Computed values

Compound, Case, Functional, Length of the breaking Al-N bond in the transition state [Å], "ν_imag of the transition state (magnitude, slab frozen) [cm⁻¹]", net Bader charge on the adsorbate in the activated complex [e], Change in forward activation energy on including zero-point energy [eV]
the reaction AlH(N(CH3)2)* → AlH* + N(CH3)2* on Al/Cu-terminated θ-CuAl2(101), -, rev-vdW-DF2, 2.75, 94, -0.37, -0.04
reaction Al(N(CH3)2)3* → Al(N(CH3)2)2* + N(CH3)2* on Al/Ni-terminated NiAl(110) precovered with 2.4 acac per nm², "1.64 nm² cell, acac: acetylacetonate", rev-vdW-DF2, 3.14, 71, -0.45, -0.05